Simulation summary

| formula | space group | case | method | remark | result |
|---|---|---|---|---|---|
| c-silicon | - | Sn–As complex (Sn(Si)–As(Si)) | HSE06 | - | E_bind for EF at the VBM (isolated defects minus complex) 0.14 eV; E_bind for EF at midgap (isolated defects minus complex) 0.14 eV; E_bind for EF at the CBM (isolated defects minus complex) 0.14 eV; E_bind for neutral defects (isolated defects minus complex) 0.14 eV |
| monoclinic gallium oxide | - | Si–Cl complex (Si(Ga)–Cl(O)) | HSE06 | - | E_bind for Fermi level at the host's own trapped hole's level (isolated defects minus complex) -1.16 eV; E_bind for EF at midgap (isolated defects minus complex) -1.16 eV; E_bind for EF at the CBM (isolated defects minus complex) -1.16 eV; E_bind for neutral defects (isolated defects minus complex) -1.16 eV |
| baddeleyite-type hafnium oxide | - | H–W complex (H(i)–W(Hf)) | r2SCAN | - | E_bind for W(Hf)^{••} + H(i)^{•} → (W(Hf)-H(i))^{•••} (isolated defects minus complex) -0.28 eV; E_bind for W(Hf)^{•} + H(i)^{•} → (W(Hf)-H(i))^{••} (isolated defects minus complex) -0.10 eV; E_bind for W(Hf)^{×} + H(i)^{•} → (W(Hf)-H(i))^{•} (isolated defects minus complex) 0.22 eV; E_bind for W(Hf)^{•} + H(i)′ → (W(Hf)-H(i))^{×} (isolated defects minus complex) 1.26 eV; E_bind for W(Hf)^{×} + H(i)′ → (W(Hf)-H(i))′ (isolated defects minus complex) 0.10 eV |
| zinc-blende cadmium telluride | - | Cl–Cl complex (Cl(Te)–Cl(Te)) | HSE06 | - | E_bind for Cl(Te)^{•} + Cl(Te)^{•} → (Cl(Te)-Cl(Te))^{••} (isolated defects minus complex) -0.20 eV |
| α-quartz SiO2 | P3221 | Ge on Si's site next to Ge on Si's site | HSE06 | - | E_bind for EF at the VBM (isolated defects minus complex) 0.01 eV; E_bind for EF at midgap (isolated defects minus complex) 0.01 eV; E_bind for neutral defects (isolated defects minus complex) 0.01 eV |
| 4H-SiC | P63mc | Cl on C's site next to vanadium (V, which isn't a vacancy) on Si's site | HSE06 | - | E_bind for Cl(C)^{•••} + V(Si)^{×} → (Cl(C)-V(Si))^{•••} (isolated defects minus complex) 1.12 eV; E_bind for Cl(C)^{••} + V(Si)^{×} → (Cl(C)-V(Si))^{••} (isolated defects minus complex) 2.31 eV; E_bind for Cl(C)^{••} + V(Si)′ → (Cl(C)-V(Si))^{•} (isolated defects minus complex) 2.05 eV; E_bind for Cl(C)^{•} + V(Si)′ → (Cl(C)-V(Si))^{×} (isolated defects minus complex) 1.57 eV; E_bind for Cl(C)^{×} + V(Si)′ → (Cl(C)-V(Si))′ (isolated defects minus complex) 1.29 eV |
| cubic scandium oxide | - | H–vacancy complex (H(i)–Vac(O)) | HSE06 | - | E_bind for Fermi level at the host's own trapped hole's level (isolated defects minus complex) -0.35 eV; E_bind for EF at the CBM (isolated defects minus complex) 0.01 eV |
| 2H-tungsten disulfide | P63/mmc | Re–O complex (Re(W)–O(S)) | r2SCAN | the donor level of Re_W is probably too deep | E_bind for O(S)^{×} + Re(W)^{•} → (O(S)-Re(W))^{•} (isolated defects minus complex) -0.23 eV; E_bind for O(S)^{×} + Re(W)^{×} → (O(S)-Re(W))^{×} (isolated defects minus complex) -0.18 eV |